Q: What does r²SCAN give for Ca8 Pt1 Sn2 (C2/m)?
A: The Drude plasma energy ħΩ_p is 1.86 eV, the Fermi-surface rms average of v_F is 3.62 ×10⁵ m/s, the figure of merit ρ_0λ is 54.7 ×10⁻¹⁶ Ω m², the ω_p,min is 1.35 eV, the maximum plasma frequency is 2.12 eV and the electrical resistivity times electron mean free path (ρ·λ) for transport along the best axis is 40.8 ×10⁻¹⁶ Ω m².

Task: estimate the r²SCAN+rVV10 result for C14H11N3O2S (P-1).
Answer: minimum carbon–hydrogen bond distance d_min 1.08 Å, nearest-neighbour N–N distance 1.27 Å, minimum carbon–oxygen bond distance d_min 1.33 Å, minimum carbon–nitrogen bond distance d_min 1.38 Å and minimum carbon–sulfur bond distance d_min 1.64 Å